Computed values

Within r2SCAN, orthorhombic LaBiF6 (Amm2) is found to have a size of the Bi NMR quadrupolar coupling CQ of 83.0 MHz and a maximum bismuth nuclear quadrupole resonance (NQR) frequency of 13.7 MHz.

tetragonal Nb5Ga2Ge (I4/mcm) was studied in r2SCAN, where its size of the Ge NMR quadrupolar coupling CQ equals 13.4 MHz and its maximum germanium nuclear quadrupole resonance (NQR) frequency equals 2.24 MHz.

orthorhombic NiPt(NH3)4(C2O4)2·4H2O (I222) was studied in r²SCAN+U+rVV10, where its size of the Ni NMR quadrupolar coupling CQ equals 6.23 MHz, its maximum nickel nuclear quadrupole resonance (NQR) frequency equals 3.18 MHz, its main component Vzz of the EFG tensor at C equals 3.68 ×10²¹ V/m² and its C-site field-gradient asymmetry parameter equals 0.32.

Within r2SCAN, tetragonal NbMoRu (P4/nmm) is found to have a size of the Mo NMR quadrupolar coupling CQ of 1.56 MHz, a maximum molybdenum nuclear quadrupole resonance (NQR) frequency of 0.469 MHz, a main component Vzz of the EFG tensor at Ru of -1.14 ×10²¹ V/m², a Ru-site field-gradient asymmetry parameter of 0.00, a size of the Ru NMR quadrupolar coupling CQ of 12.7 MHz and a maximum ruthenium nuclear quadrupole resonance (NQR) frequency of 3.80 MHz.

Within r2SCAN, Ba6CuIn2N (C2/m) is found to have a size of the In NMR quadrupolar coupling CQ of 66.5 MHz, a maximum indium nuclear quadrupole resonance (NQR) frequency of 10.6 MHz, a main component Vzz of the EFG tensor at N of -0.18 ×10²¹ V/m², a N-site field-gradient asymmetry parameter of 0.52, a size of the N NMR quadrupolar coupling CQ of 0.087 MHz and a maximum nitrogen nuclear quadrupole resonance (NQR) frequency of 0.076 MHz.

rhombohedral KLiAl2Cl8 (R-3) was studied in r²SCAN+rVV10, where its size of the Li NMR quadrupolar coupling CQ equals 0.0099 MHz, its maximum lithium nuclear quadrupole resonance (NQR) frequency equals 0.005 MHz, its main component Vzz of the EFG tensor at Al equals 0.069 ×10²¹ V/m², its Al-site field-gradient asymmetry parameter equals 0.00, its size of the Al NMR quadrupolar coupling CQ equals 0.244 MHz and its maximum aluminum nuclear quadrupole resonance (NQR) frequency equals 0.073 MHz.

monoclinic K2CoBr2Cl4 (C2/m) was studied in r²SCAN+U+rVV10, where its size of the Co NMR quadrupolar coupling CQ equals 119 MHz, its maximum cobalt nuclear quadrupole resonance (NQR) frequency equals 25.5 MHz, its main component Vzz of the EFG tensor at Br equals 43.4 ×10²¹ V/m², its Br-site field-gradient asymmetry parameter equals 0.04, its size of the Br NMR quadrupolar coupling CQ equals 324 MHz and its maximum bromine nuclear quadrupole resonance (NQR) frequency equals 162 MHz.

cubic Er3Ni6Ga2 (Im-3m) was studied in r2SCAN, where its size of the Ga NMR quadrupolar coupling CQ equals 21.6 MHz and its maximum gallium nuclear quadrupole resonance (NQR) frequency equals 10.8 MHz.